Calculated properties

## reaction SiCH3* + H* → CH4* + Si* on Si-terminated MnP-type RhSi(011) (axes b < a < c)
RPBE//rev-vdW-DF2 results
transition-state energy relative to the separately adsorbed reactants: 1.93 eV

## an α-In2Se3-type monolayer of Ga2S3, at -4% biaxial strain, relaxed from a polar start, fourfold metal below and sixfold above
DFT-LDA results
remark: not checked against measurements
absolute VBM position (referenced to the vacuum above): -6.559 eV
E_CBM w.r.t. the vacuum above the top surface: -5.102 eV